Relaxed structures from a DFT study of F on O's site next to La on Hf's site in HfZrO4 (Pc)

They can include metastable forms and reference structures, such as a clean host or a free molecule. Learned potentials proposed many of the starting structures, and made any amorphous part.

A periodic cell (FHf23LaO95Zr24, charge -2), relaxed in DD-r2SCAN (20.5% exact exchange):
144
Lattice="-5.2573 -10.0683 5.0593 -5.2122 5.0342 -10.1186 5.2723 -5.0342 -10.1186" pbc="T T T"
Zr -0.121 -1.126 -17.814
O -1.489 -4.969 -16.492
O -1.348 0.326 -16.463
O -0.825 -2.015 -16.198
Hf -2.409 -1.123 -15.268
La 0.086 -3.747 -15.153
Hf -2.442 -6.221 -15.118
O -3.833 -5.205 -13.925
O -3.838 -0.231 -13.948
O -1.268 0.199 -13.928
O -1.261 -5.006 -13.779
O -1.592 -2.412 -13.792
O -4.524 -7.894 -13.387
O -1.892 -7.282 -13.355
O -4.454 -2.84 -13.34
F 0.757 -2.867 -12.933
Zr -2.752 -8.911 -12.645
Zr -5.336 -6.181 -12.642
Zr -0.124 -6.234 -12.603
Zr 2.616 -3.905 -12.561
Zr -2.703 -3.683 -12.551
Zr -2.774 1.12 -12.643
Zr -0.433 -1.125 -12.482
O -4.01 -10.242 -11.422
O -1.356 -9.863 -11.382
O -3.962 -5.215 -11.372
O 3.926 -4.871 -11.378
O -4.036 -0.134 -11.377
O 1.273 -5.225 -11.347
O -1.327 -4.793 -11.309
O -1.295 0.402 -11.291
O -3.312 -7.887 -10.816
O -5.891 -7.171 -10.785
O -0.697 -7.208 -10.802
O -5.899 -2.174 -10.824
O -3.321 2.207 -10.833
O -3.301 -2.928 -10.658
O 2.015 -2.926 -10.691
O -0.606 -2.132 -10.64
Hf -2.419 -1.158 -10.188
Hf -2.411 -11.212 -10.14
Hf -5.044 -8.906 -10.121
Hf 0.199 -8.912 -10.128
Hf -2.43 -6.186 -10.107
Hf 2.803 -6.22 -10.141
Hf -5.049 -3.881 -10.089
Hf 0.219 -3.883 -10.063
Hf -5.055 1.183 -10.102
O -3.819 -10.262 -8.92
O -1.182 -9.889 -8.856
O 4.031 -4.81 -8.906
O -3.837 -0.183 -8.896
O -6.435 0.185 -8.863
O -3.817 -5.246 -8.841
O 1.428 -5.243 -8.848
O -6.431 -4.863 -8.846
O -1.19 -4.861 -8.821
O -1.188 0.19 -8.839
O 3.314 -7.222 -8.423
O -1.966 -12.249 -8.313
O -4.558 -7.94 -8.283
O 0.688 -7.919 -8.332
O -7.162 -7.199 -8.271
O -1.932 -7.213 -8.291
O -7.149 -2.186 -8.337
O -4.522 2.175 -8.318
O -4.569 -2.915 -8.234
O 0.692 -2.894 -8.232
O -1.93 -2.153 -8.248
Zr -0.148 -11.247 -7.592
Zr -2.796 -8.939 -7.602
Zr 2.464 -8.887 -7.606
Zr -5.382 -6.23 -7.572
Zr -0.153 -6.237 -7.577
Zr -7.993 -3.864 -7.599
Zr -2.764 -3.841 -7.571
Zr 2.48 -3.818 -7.613
Zr -5.378 -1.188 -7.575
Zr -0.165 -1.172 -7.583
Zr -2.753 1.148 -7.608
O -3.897 -0.303 -6.378
O -4.002 -10.275 -6.316
O 1.179 -10.25 -6.326
O -1.395 -9.88 -6.319
O -9.236 -5.216 -6.338
O -3.997 -5.228 -6.31
O 1.24 -5.207 -6.345
O -6.624 -4.83 -6.319
O -1.378 -4.848 -6.31
O -1.345 0.221 -6.298
O -3.206 2.258 -5.864
O -0.717 -12.259 -5.797
O -3.308 -7.893 -5.766
O 1.878 -7.867 -5.834
O -8.567 -2.851 -5.784
O -0.699 -7.202 -5.744
O -5.886 -7.146 -5.712
O -3.288 -2.897 -5.698
O 1.925 -2.857 -5.747
O -5.93 -2.179 -5.737
O -0.697 -2.159 -5.74
Hf 0.209 -13.917 -5.081
Hf -2.453 -11.227 -5.058
Hf 0.196 -8.904 -5.053
Hf -7.652 -6.217 -5.067
Hf -2.439 -6.202 -5.062
Hf -5.059 -3.865 -5.056
Hf 0.18 -3.865 -5.079
Hf -5.021 -8.882 -5.035
Hf -2.44 -1.153 -5.048
O -3.823 -10.258 -3.791
O -1.207 -9.856 -3.797
O -9.048 -5.197 -3.846
O -3.823 -5.24 -3.794
O -6.433 -4.856 -3.796
O -1.216 -4.832 -3.805
O -1.153 0.176 -3.787
O -3.733 -0.174 -3.695
O -7.143 -7.203 -3.262
O 0.699 -2.9 -3.267
O -1.922 -12.18 -3.211
O -4.523 -7.914 -3.206
O -1.911 -7.194 -3.238
O -4.547 -2.881 -3.239
O -1.91 -2.162 -3.219
Zr -2.76 -8.902 -2.514
Zr -5.389 -6.218 -2.53
Zr -0.158 -6.19 -2.536
Zr -2.777 -3.858 -2.544
Zr -0.114 -1.21 -2.54
O -3.999 -10.264 -1.261
O -1.378 -9.872 -1.251
O -4.009 -5.226 -1.263
O -1.41 -4.843 -1.263
O -3.304 -7.906 -0.692
O -5.888 -7.169 -0.673
O -3.363 -2.856 -0.734
O -0.717 -2.172 -0.724
Hf -2.432 -11.258 0.012
Hf -5.057 -8.897 -0.008
Hf -2.436 -6.208 -0.003
O -3.838 -5.23 1.25
O -3.82 -10.258 1.25
O -4.573 -7.914 1.826

A periodic cell (FHf23LaO95Zr24), relaxed in r2SCAN:
144
Lattice="-5.2808 -10.1022 5.078 -5.2348 5.0511 -10.1561 5.2962 -5.0511 -10.1561" pbc="T T T"
Zr -0.103 -1.197 -17.762
O -1.334 -4.879 -16.496
O -1.376 0.182 -16.495
O -0.677 -2.202 -15.951
O -3.251 -2.912 -15.808
Hf 0.22 -3.895 -15.257
Hf -2.42 -6.221 -15.239
Hf -2.412 -1.171 -15.217
O -3.819 -5.257 -13.955
O -1.2 -4.836 -14
O -3.809 -0.195 -13.962
O -1.174 0.2 -13.97
O -4.547 -7.942 -13.413
O -1.907 -7.226 -13.447
O -4.571 -2.889 -13.386
O 0.716 -2.9 -13.421
O -1.91 -2.129 -13.371
Zr -0.142 -6.195 -12.752
Zr -2.776 -8.927 -12.703
Zr -5.387 -6.226 -12.696
Zr 2.502 -3.9 -12.702
Zr -2.771 -3.847 -12.72
Zr -0.12 -1.186 -12.687
Zr -2.747 1.178 -12.693
O -1.519 -10.066 -11.482
O -4.062 -10.289 -11.405
O 1.304 -5.27 -11.414
O -4.001 -5.229 -11.414
O 3.945 -4.807 -11.416
O -1.366 -4.715 -11.448
O -4.001 -0.184 -11.415
O -1.368 0.2 -11.414
O -0.726 -6.989 -10.98
O -3.288 -7.918 -10.863
O -5.946 -7.24 -10.867
O 1.953 -2.872 -10.857
O -3.33 -2.848 -10.857
O -5.953 -2.168 -10.858
O -3.319 2.192 -10.87
O -0.657 -2.147 -10.816
Hf -5.065 -8.926 -10.157
Hf -2.438 -6.162 -10.194
Hf -5.062 -3.862 -10.155
Hf 0.204 -3.874 -10.169
Hf -2.423 -1.174 -10.16
Hf -5.059 1.186 -10.158
Hf -2.476 -11.337 -10.131
La 0.054 -8.868 -10.108
Hf 2.928 -6.077 -10.117
O -3.862 -10.321 -8.888
O -3.817 -5.238 -8.886
O 1.452 -5.232 -8.883
O -6.442 -4.868 -8.893
O -1.204 -4.85 -8.903
O 4.086 -4.83 -8.889
O -3.816 -0.19 -8.904
O -6.438 0.188 -8.899
O -1.181 0.187 -8.892
O -1.319 -10.067 -8.77
O -1.836 -7.3 -8.443
O 3.364 -7.219 -8.379
O -1.909 -12.367 -8.338
O -4.532 -7.936 -8.342
O -7.181 -7.22 -8.338
O -4.549 -2.89 -8.331
O 0.699 -2.895 -8.321
O -7.163 -2.19 -8.332
O -1.935 -2.151 -8.318
O -4.547 2.157 -8.326
O 0.802 -7.889 -8.068
Zr -0.128 -11.328 -7.571
Zr -2.778 -8.949 -7.619
Zr 2.521 -8.92 -7.567
Zr -5.392 -6.236 -7.62
Zr -0.149 -6.203 -7.588
Zr -8.019 -3.881 -7.628
Zr -2.773 -3.862 -7.613
Zr 2.49 -3.848 -7.589
Zr -5.4 -1.186 -7.628
Zr -0.134 -1.181 -7.62
Zr -2.761 1.16 -7.632
O -4.024 -5.24 -6.353
O -4.009 -0.215 -6.35
O -4.015 -10.295 -6.332
O 1.247 -10.301 -6.302
O -1.387 -9.903 -6.294
O -9.261 -5.25 -6.338
O 1.246 -5.244 -6.319
O -6.642 -4.859 -6.337
O -1.396 -4.867 -6.341
O -1.381 0.187 -6.335
O -3.338 -7.917 -5.799
O -5.959 -7.243 -5.794
O -0.704 -7.227 -5.762
O -8.594 -2.863 -5.794
O -3.328 -2.885 -5.751
O 1.932 -2.864 -5.769
O -5.957 -2.182 -5.771
O -0.699 -2.199 -5.79
O -3.346 2.158 -5.804
O -0.693 -12.278 -5.743
Hf 0.232 -13.968 -5.089
Hf -2.448 -11.272 -5.063
Hf -5.08 -8.932 -5.076
Hf 0.184 -8.931 -5.075
Hf -2.451 -6.25 -5.094
Hf -7.695 -6.232 -5.081
Hf -5.089 -3.881 -5.079
Hf 0.196 -3.874 -5.077
Hf -2.43 -1.187 -5.08
O -3.847 -5.259 -3.867
O -3.833 -10.29 -3.808
O -1.205 -9.903 -3.792
O -9.1 -5.255 -3.813
O -6.46 -4.866 -3.815
O -1.206 -4.87 -3.832
O -3.838 -0.197 -3.838
O -1.193 0.146 -3.812
O -4.569 -7.946 -3.252
O -7.19 -7.251 -3.287
O 0.694 -2.899 -3.257
O -1.95 -12.254 -3.234
O -1.955 -7.2 -3.243
O -4.56 -2.911 -3.191
O -1.928 -2.189 -3.25
Zr -2.75 -3.958 -2.647
Zr -2.782 -8.914 -2.521
Zr -5.423 -6.253 -2.525
Zr -0.145 -6.233 -2.525
Zr -0.134 -1.196 -2.535
O -4.032 -10.303 -1.257
O -1.392 -9.906 -1.251
O -3.916 -5.304 -1.336
O -1.383 -4.807 -1.266
F -3.19 -2.777 -0.774
O -3.335 -7.944 -0.666
O -5.967 -7.249 -0.683
O -0.702 -2.141 -0.682
Hf -2.448 -11.27 0
Hf -5.089 -8.942 0.012
Hf -2.465 -6.21 -0.001
O -3.838 -10.313 1.266
O -3.791 -5.301 1.355
O -4.589 -7.975 1.85

A periodic cell (FHf23LaO95Zr24, charge -1, net moment 1 μB), relaxed in r2SCAN:
144
Lattice="-5.2808 -10.1022 5.078 -5.2348 5.0511 -10.1561 5.2962 -5.0511 -10.1561" pbc="T T T"
Zr -0.127 -1.135 -17.845
O -1.497 -4.995 -16.558
O -1.372 0.336 -16.524
O -0.772 -1.96 -16.127
Hf -2.438 -1.124 -15.291
Hf -2.445 -6.279 -15.209
La 0.091 -3.784 -15.223
O -3.832 -5.257 -13.974
O -3.838 -0.229 -13.971
O -1.248 0.244 -13.993
O -1.27 -5.025 -13.848
O -1.764 -2.338 -13.641
O -4.551 -7.936 -13.431
O -1.902 -7.306 -13.411
O -4.511 -2.888 -13.42
F 0.754 -2.873 -13.04
Zr -2.762 -8.948 -12.694
Zr -5.385 -6.232 -12.686
Zr -2.751 -3.889 -12.703
Zr -2.772 1.147 -12.683
Zr -0.115 -6.276 -12.645
Zr 2.62 -3.92 -12.606
Zr -0.3 -1.045 -12.582
O -4.02 -10.271 -11.443
O -1.362 -9.897 -11.417
O -3.994 -5.242 -11.415
O 1.26 -5.237 -11.378
O 3.923 -4.898 -11.403
O -1.366 -4.84 -11.365
O -4.011 -0.173 -11.416
O -1.321 0.362 -11.313
O -3.323 -7.911 -10.855
O -3.323 -2.848 -10.885
O -5.943 -2.187 -10.867
O -3.337 2.209 -10.856
O -5.927 -7.199 -10.829
O -0.692 -7.242 -10.835
O 1.984 -2.905 -10.76
O -0.701 -2.16 -10.829
Hf -2.427 -11.247 -10.167
Hf -5.072 -8.932 -10.172
Hf 0.201 -8.949 -10.162
Hf 2.812 -6.248 -10.154
Hf -5.05 -3.875 -10.156
Hf -2.432 -1.154 -10.161
Hf -2.437 -6.223 -10.139
Hf 0.194 -3.874 -10.133
Hf -5.066 1.179 -10.145
O -3.87 -10.323 -8.908
O -1.202 -9.913 -8.883
O 1.424 -5.254 -8.88
O -3.816 -5.238 -8.887
O -6.441 -4.858 -8.891
O -1.19 -4.863 -8.863
O 4.048 -4.834 -8.927
O -3.834 -0.176 -8.916
O -6.457 0.188 -8.897
O -1.178 0.186 -8.854
O 0.685 -7.951 -8.351
O 3.318 -7.23 -8.39
O -7.183 -2.189 -8.361
O -1.978 -12.291 -8.342
O -4.569 -7.958 -8.323
O -7.192 -7.204 -8.308
O -1.94 -7.222 -8.318
O -4.554 -2.891 -8.33
O 0.68 -2.879 -8.314
O -1.938 -2.161 -8.327
O -4.568 2.166 -8.317
Zr -0.158 -11.292 -7.617
Zr -2.798 -8.946 -7.621
Zr 2.463 -8.931 -7.634
Zr -5.406 -6.241 -7.613
Zr -0.149 -6.245 -7.615
Zr -8.027 -3.883 -7.634
Zr -2.766 -3.858 -7.597
Zr 2.475 -3.841 -7.641
Zr -5.401 -1.192 -7.612
Zr -0.145 -1.169 -7.591
Zr -2.761 1.171 -7.617
O -9.283 -5.245 -6.35
O -3.92 -0.308 -6.393
O -4.009 -10.284 -6.307
O 1.18 -10.299 -6.338
O -1.408 -9.915 -6.336
O -4.016 -5.241 -6.34
O 1.238 -5.228 -6.348
O -1.383 -4.864 -6.33
O -6.654 -4.847 -6.342
O -1.359 0.22 -6.305
O -3.223 2.267 -5.873
O -0.729 -12.316 -5.81
O -3.325 -7.905 -5.784
O 1.919 -7.912 -5.824
O -5.924 -7.184 -5.751
O -0.699 -7.234 -5.779
O -8.611 -2.88 -5.801
O 1.913 -2.847 -5.781
O -5.957 -2.2 -5.769
O -0.715 -2.182 -5.774
O -3.311 -2.899 -5.733
Hf 0.201 -13.982 -5.092
Hf -2.458 -11.265 -5.069
Hf 0.181 -8.93 -5.084
Hf -7.688 -6.233 -5.087
Hf -2.443 -6.22 -5.081
Hf -5.075 -3.888 -5.076
Hf 0.181 -3.875 -5.085
Hf -2.454 -1.159 -5.062
Hf -5.049 -8.899 -5.04
O -3.829 -10.289 -3.792
O -1.201 -9.905 -3.812
O -3.832 -5.26 -3.81
O -9.094 -5.234 -3.844
O -6.459 -4.874 -3.81
O -1.206 -4.861 -3.814
O -1.16 0.174 -3.789
O -3.755 -0.188 -3.702
O -7.178 -7.228 -3.277
O -1.926 -7.221 -3.257
O 0.701 -2.907 -3.269
O -1.941 -12.234 -3.227
O -4.552 -7.938 -3.216
O -4.566 -2.901 -3.249
O -1.919 -2.181 -3.234
Zr -2.769 -8.926 -2.52
Zr -5.413 -6.235 -2.533
Zr -0.147 -6.238 -2.544
Zr -2.776 -3.881 -2.548
Zr -0.122 -1.215 -2.538
O -4.025 -10.289 -1.251
O -1.389 -9.903 -1.254
O -4.022 -5.245 -1.262
O -1.399 -4.862 -1.263
O -3.329 -7.925 -0.689
O -5.927 -7.194 -0.668
O -3.373 -2.868 -0.72
O -0.725 -2.189 -0.7
Hf -2.446 -11.286 0.012
Hf -5.085 -8.92 0.002
Hf -2.447 -6.229 -0.003
O -3.836 -10.296 1.261
O -3.863 -5.259 1.258
O -4.598 -7.945 1.84

A periodic cell (FHf23LaO95Zr24, charge -2), relaxed in r2SCAN:
144
Lattice="-5.2808 -10.1022 5.078 -5.2348 5.0511 -10.1561 5.2962 -5.0511 -10.1561" pbc="T T T"
Zr -0.123 -1.127 -17.881
O -1.497 -4.987 -16.549
O -1.358 0.331 -16.528
O -0.824 -2.017 -16.247
Hf -2.419 -1.126 -15.325
Hf -2.449 -6.248 -15.181
La 0.087 -3.759 -15.209
O -3.832 -5.218 -13.967
O -3.856 -0.246 -14.001
O -1.265 0.211 -13.994
O -1.26 -5.024 -13.831
O -1.622 -2.414 -13.825
O -4.547 -7.922 -13.438
O -1.905 -7.305 -13.404
O -4.484 -2.859 -13.395
F 0.764 -2.868 -12.998
Zr -2.762 -8.945 -12.695
Zr -5.363 -6.208 -12.688
Zr -2.779 1.099 -12.681
Zr -0.122 -6.262 -12.649
Zr 2.627 -3.915 -12.611
Zr -2.724 -3.734 -12.622
Zr -0.409 -1.095 -12.541
O -4.03 -10.277 -11.458
O -1.365 -9.897 -11.418
O -3.984 -5.241 -11.407
O 1.27 -5.238 -11.387
O 3.938 -4.887 -11.417
O -1.347 -4.824 -11.35
O -4.059 -0.137 -11.405
O -1.283 0.424 -11.314
O -3.324 -7.915 -10.853
O -5.932 -2.185 -10.862
O -3.335 2.215 -10.86
O -5.917 -7.2 -10.826
O -0.698 -7.239 -10.838
O -3.323 -2.914 -10.741
O 2.013 -2.925 -10.735
O -0.649 -2.162 -10.746
Hf -2.424 -11.251 -10.175
Hf -5.066 -8.936 -10.165
Hf 0.201 -8.944 -10.166
Hf 2.815 -6.24 -10.181
Hf -2.43 -1.145 -10.23
Hf -2.44 -6.212 -10.143
Hf -5.064 -3.891 -10.133
Hf 0.212 -3.892 -10.113
Hf -5.078 1.192 -10.137
O -3.845 -10.308 -8.941
O -1.187 -9.918 -8.887
O -3.825 -5.26 -8.874
O 1.434 -5.262 -8.884
O -6.451 -4.873 -8.878
O -1.189 -4.874 -8.856
O 4.05 -4.822 -8.942
O -3.846 -0.182 -8.924
O -6.458 0.189 -8.892
O -1.186 0.189 -8.866
O 3.323 -7.241 -8.452
O 0.688 -7.95 -8.361
O -7.183 -2.19 -8.365
O -1.973 -12.288 -8.344
O -4.575 -7.969 -8.316
O -7.188 -7.226 -8.304
O -1.941 -7.235 -8.32
O -4.582 -2.917 -8.279
O 0.69 -2.895 -8.285
O -1.933 -2.165 -8.303
O -4.549 2.18 -8.341
Zr -0.147 -11.286 -7.621
Zr -2.804 -8.967 -7.632
Zr 2.476 -8.917 -7.635
Zr -5.408 -6.254 -7.601
Zr -0.151 -6.256 -7.609
Zr -8.025 -3.879 -7.63
Zr -2.771 -3.851 -7.601
Zr 2.486 -3.833 -7.649
Zr -5.398 -1.19 -7.605
Zr -0.162 -1.175 -7.606
Zr -2.764 1.154 -7.635
O -9.281 -5.236 -6.358
O 1.244 -5.223 -6.367
O -3.916 -0.306 -6.395
O -4.012 -10.308 -6.328
O 1.183 -10.29 -6.339
O -1.401 -9.91 -6.337
O -4.014 -5.243 -6.332
O -1.384 -4.863 -6.33
O -6.656 -4.843 -6.338
O -1.356 0.223 -6.315
O 1.889 -7.892 -5.853
O -3.221 2.267 -5.881
O -0.721 -12.305 -5.816
O -3.32 -7.911 -5.788
O -0.7 -7.227 -5.764
O -8.605 -2.861 -5.802
O 1.927 -2.859 -5.776
O -5.956 -2.19 -5.755
O -0.705 -2.174 -5.763
O -5.906 -7.163 -5.724
O -3.304 -2.901 -5.721
Hf 0.212 -13.967 -5.104
Hf -2.459 -11.265 -5.076
Hf 0.196 -8.931 -5.075
Hf -7.684 -6.24 -5.087
Hf -2.447 -6.218 -5.084
Hf -5.079 -3.882 -5.078
Hf 0.186 -3.879 -5.096
Hf -2.451 -1.156 -5.066
Hf -5.032 -8.905 -5.047
O -9.086 -5.219 -3.858
O -3.831 -10.293 -3.8
O -1.202 -9.891 -3.809
O -3.836 -5.262 -3.807
O -6.457 -4.868 -3.807
O -1.217 -4.847 -3.817
O -1.153 0.177 -3.8
O -3.746 -0.177 -3.707
O -7.179 -7.225 -3.271
O -1.923 -7.218 -3.251
O -4.57 -2.895 -3.253
O 0.703 -2.915 -3.28
O -1.933 -12.221 -3.224
O -4.546 -7.941 -3.209
O -1.922 -2.171 -3.23
Zr -2.786 -3.874 -2.554
Zr -0.111 -1.219 -2.552
Zr -2.768 -8.932 -2.518
Zr -5.414 -6.238 -2.538
Zr -0.157 -6.216 -2.546
O -4.022 -10.296 -1.258
O -4.029 -5.244 -1.261
O -1.418 -4.858 -1.262
O -1.387 -9.907 -1.248
O -3.32 -7.928 -0.688
O -5.918 -7.196 -0.67
O -3.379 -2.862 -0.734
O -0.721 -2.18 -0.722
Hf -2.439 -11.302 0.019
Hf -5.079 -8.925 -0.007
Hf -2.444 -6.23 -0.002
O -3.832 -10.295 1.257
O -3.852 -5.251 1.259
O -4.596 -7.943 1.835
